DFT results

Within r²SCAN, the (111̄) surface of SnRu₂Lu₂ (C2/c, No. 15) (remark: on (11−1), with the saddle 0.66 eV below the gas) is found to have a r2SCAN N₂(g) dissociative chemisorption barrier of 0.00 eV.